Calculated properties

FeSi₀.₅Co₀.₅ in Pm-3m, No. 221, random mixed crystal by r2SCAN meta-GGA => mixing enthalpy ΔH_mix 121.2 meV/atom, regular-solution interaction parameter 0.970 eV per shared site, net spin moment m_s 1.50 Bohr magnetons per atom, ρ_calc 7.41 g/cm3, relative volume of mixing ΔV_mix/V_Vegard 3.4 %
Zr₅Pb₃Sb in P6₃/mcm, No. 193, (10-10) surface, top layer Pb, then Zr by r2SCAN meta-GGA => E_surf 1.27 J/m^2
SrY₂O₄ (strontium yttrate) in Fd-3m, No. 227, N_O center, defect formation energy minimized over growth conditions by r2SCAN with HSE06 band edges => formation energy (E_F = E_g/2) 1.83 eV
CuAu-I ordered InGaAs2 in P-4m2, Fe on Ga's site by r2SCAN+rVV10 with HSE06 band edges => number of unpaired spins in charge state 0 5, number of unpaired spins in charge state -1 4